Calculated properties

formula	symmetry	functional	remark	formation energy per atom [eV per atom]
Co₄HfZrV₄	Cmmm	r²SCAN	doubtful: it includes the strain energy of another functional's geometry	0.14